scission of surface-bound SiHOH into surface-bound OH and SiH on Ru(10-15); RPBE//rev-vdW-DF2 (remark: not checked against measurements); ΔE_rxn (species adsorbed separately): -0.64 eV
decomposition of surface-bound C2H6 to surface-bound C2H5 and hydrogen adatom on Mo(321); rev-vdW-DF2 (remark: not checked against measurements); ΔE_rxn (species adsorbed separately): -0.91 eV